First-principles data

compound & method & remark & thermochemical threshold Eth(0 K) [eV] \\
\hline
the gas-phase dissociative electron attachment e⁻ + PMe → P⁻ + CH3 & CCSD(T)//ωB97X-D3(BJ) & not checked against measurements & 1.93 \\
F atom elimination from GeOF2 upon gas-phase electron capture to leave the GeOF⁻ anion & PBE0-D3(BJ)//ωB97X-D3(BJ) & not checked against measurements & 1.16 \\